First-principles data

Formula  Space group  System  Method  Remark  Result  expt.
tetragonal Ir3La2PtSn4  No. 115  neutral missing Ir atom (VIr) (5-fold site), vs. pure elements, 30 atoms/cell  DFT (PBEsol)  -  ΔEf 0.70 eV  -
tetragonal GaSb(001) slab  No. 136  film thickness 8.7 Å  DFT (r2SCAN)  -  E_vac − E_VBM 5.04 eV  GaSb (F-43m): ionisation energy = 4.8 eV (photoemission threshold)
HfPdAgIn  F-43m  (110) surface, 9.3 Å film  hybrid DFT (HSE06)  -  calculated electronic band gap 0.00 eV  -
C15 Os2Th  -  -  MS0  -  electronic density of states near the Fermi level (within about 0.4 eV) 0.941 states/eV per atom  -
rhombohedral In2O6TiZn  No. 146  neutral missing In atom (VIn) (site 2 of 2), 40-site supercell  DD-RSH-CAM  -  calculated electronic gap between occupied and empty levels 3.492 eV; total magnetic moment per cell 3 Bohr magnetons; largest atomic spin magnetic moment 0.803 Bohr magnetons  -
orthorhombic Cu3PS4  No. 31  Sb dopant on a S site (SbS) (site 1 of 3), 1 of 16 replaced  DFT (PBEsol)  -  ΔE_sub 2.10 eV  -
orthorhombic In2P4Sr3(001) slab  No. 58  film thickness 6.4 Å  SevenNet-l3i5 (machine-learned potential)  -  surface energy per unit area 0.76 J/m^2  -
tetragonal AsCuIn2Se2(100) slab  No. 119  film thickness 8.4 Å  AM05  -  calculated electronic band gap 0.30 eV  -
Ge2BiSb3Te8  Cm  Sn substituting for Sb (site 2 of 3), 1 in 9  r2SCAN+rVV10  -  calculated largest spacing between adjacent energy levels near the Fermi level 0.241 eV; calculated electronic gap between occupied and empty levels 0.000 eV  -
orthorhombic Ca3N3V(001) slab  No. 63  film thickness 10.0 Å  HISS  -  E_vac − E_VBM 3.51 eV  -
Ta2NbVN4  P-6m2  Fe substituting for V, 1 in 4  DFT (r2SCAN)  -  ΔE_sub 2.87 eV  -
monoclinic Cd5Mg2STe6  No. 8  Se dopant on a Te site (SeTe) (site 5 of 6), 1 of 12 replaced  DFT (r2SCAN)  -  ΔE_sub -0.45 eV  -
tetragonal PtSb5Ti10  No. 97  neutral missing Ti atom (VTi) (15-fold site), vs. pure elements, 32 atoms/cell  MACE-MPA-0 (machine-learned potential)  -  ΔEf 1.52 eV  -
monoclinic Bi2O7Si2  No. 12  -  DFT (r2SCAN)  -  E_form -2.24 eV atom⁻¹  -
Al3GaGe2O10  Pnn2  -  hybrid DFT (HSE06)  doubtful: it includes the strain energy of another functional's geometry  ΔE_mix vs. Pnnm Ga2GeO5 and Pnnm Al2GeO5 1.096 meV atom⁻¹  -
cubic Co7Ge6Zr4  No. 229  neutral missing Co atom (VCo) (4-fold site), vs. pure elements, 34 atoms/cell  MS0  doubtful: it includes the strain energy of another functional's geometry  ΔEf 1.76 eV  -